According to r2SCAN with HSE06 band edges, Ni on Sc's site in Y3ScO6 (space group Cmc21) has a transition level above valence band (+3/+2) of 0.07 eV.

According to DFT-r2SCAN, Ca₂Sr₇Ba₂ (space group #12) has a net moment of 0.0 μB per atom.

At the DFT-r2SCAN level, MgSiAsP (space group #24) shows a rms displacement at 298 K (As, a) of 0.087 Å, a rms displacement at 298 K (As, b) of 0.088 Å, a rms displacement at 298 K (As, c) of 0.095 Å, a rms displacement at 298 K (P, a) of 0.088 Å, a rms displacement at 298 K (P, b) of 0.085 Å and a rms displacement at 298 K (P, c) of 0.095 Å.

At the DFT-r2SCAN level, yttrium metaborate (space group #72) shows a universal anisotropy index of 1.8.

According to DFT-HSE06, F on O's site next to N on O's site in rhombohedral LaAlO3 (space group R-3c) (remark: the host may rearrange around F_O–N_O(+3)) has a transition level above valence band (+4/+3) of 1.11 eV and a transition level below conduction band (+4/+3) of 4.36 eV.

At the DFT-r2SCAN level, the 193Ir Mössbauer spectrum of Hf3Co2Ir (space group P4/mmm) shows a quadrupole splitting (Ir) of -2.34 mm/s, a field gradient Vzz (Ir) of -15.2 ×10²¹ V/m² and a field gradient's asymmetry (Ir) of 0.00.

According to DFT-r2SCAN, K2NaHgF6 (space group P21/c) has a field gradient Vzz (Hg) of -22.3 ×10²¹ V/m², a field gradient's asymmetry (Hg) of 0.30, a quadrupole coupling size (Hg) of 209 MHz and a highest NQR line (Hg) of 106 MHz.

According to DFT-r2SCAN, Sc4PtAg2In (space group R-3m) has a field gradient Vzz (Pt) of 14.0 ×10²¹ V/m² and a field gradient's asymmetry (Pt) of 0.00.

At the DFT-r2SCAN level, Na2Tl2OsO6 (space group C2/m) shows a field gradient Vzz (Os) of 8.65 ×10²¹ V/m², a field gradient's asymmetry (Os) of 0.84, a quadrupole coupling size (Os) of 180 MHz and a highest NQR line (Os) of 100 MHz.

At the r2SCAN with HSE06 band edges level, Eu on In's site in PtIn6Ge2O9 (space group Fm-3m) (in the growth that favours it most) shows a formation energy with Fermi level at valence band top (charge +2) of 0.01 eV and a formation energy with Fermi level at valence band top (charge +1) of 0.32 eV.

At the DFT-r2SCAN level, Ga₂Ir₂BaB (space group #123) shows a field gradient Vzz (Ir) of 20.8 ×10²¹ V/m² and a field gradient's asymmetry (Ir) of 0.16.

According to r2SCAN with HSE06 band edges, the Fe_Al defect in delafossite silver aluminium oxide (space group #166) has a transition level above valence band (+1/0) of 0.95 eV and a transition level below conduction band (0/-1) of 0.06 eV.

According to DFT-r2SCAN, SrRh2(P2O7)2 (space group P-1) has a vibrational entropy (50 K) of 21 J/(mol K).

At the r2SCAN with HSE06 band edges level, the Al_Ge defect in barium digermanate (space group #64) (at (0, 0.17, 0.82), Wyckoff 8f) (remark: further charges may be stable) shows a classical barrier to nonradiative capture (electron capture at charge 0) of 0.20 eV.

At the DFT-r2SCAN level, AlCoTi₂ (space group #139) shows a net moment of 0.1 μB per atom.

According to r2SCAN+rVV10 shifted to the HSE06 gap, Ce₂H₂BrCl₃ (space group #156) has a refractive index at 589 nm (across c) of 1.89 and a refractive index at 589 nm (along c) of 1.77.